HfZnGa (space group P-6m2), (10-11) surface | r2SCAN meta-GGA | surface energy σ: 1.67 J/m²